We ran SevenNet-0 (machine-learned potential) on an yttrium-for-barium substitution in perovskite barium metastannate (1-in-7 replacement) and found that its energy of substitution is -0.49 eV.
When a zirconium-for-niobium substitution in titanium niobium silicide TiNbSi4 (F222, no. 22) (1-in-6 replacement) is calculated with LDA (remark: doubtful: it includes the strain energy of another functional's geometry), the energy of substitution is 0.12 eV.